| compound | system | theory | remark | Mo 3d5/2 binding energy (referenced to the Fermi level, calibrated to one measured line) [eV] | XPS chemical shift of Mo 3d5/2 from the substrate component [eV] |
|---|---|---|---|---|---|
| O(2×1)/Mo(110) with threefold-hollow adsorption at θ_O = 0.5 | surface Mo atom (bonded to H, O and 10 Mo, and to Si of the adsorbate; 1.0 Å below the adsorbate-free surface's top heavy atom; one of 2 alike) beside intact adsorbed Si2H6, adsorbed at an areal density of 0.89/nm² | PBEsol ΔSCF on r²SCAN+rVV10 geometries | its lab check passed, but had no case like this; partly dissociated, with a bond stretched by over 18% | 227.94 | 0.04 |